Calculated properties

r2SCAN+rVV10 run on Mo₃B₂(100)/magnesium metavanadate (001) junction (remark: this method failed a lab check: work of separation) finished: work of separation = 1.91 J/m²
r2SCAN+rVV10 run on Fd-3m HfW2(111) on Im-3m Ta(110), fit 3 finished: work of separation = 6.19 J/m², shortest distance across = 2.59 Å, contact potential = 0.0391 eV
r2SCAN+rVV10 run on Ti₂InN(0001)/indium monoselenide (0001) (P-6m2) junction (remark: this method failed a lab check: work of separation) finished: work of separation = 2.50 J/m²
r2SCAN+rVV10 run on Fm-3m Pt(111) on P-31c Ti6O(0001) finished: work of separation = 6.47 J/m², shortest distance across = 2.38 Å, contact potential = 1.15 eV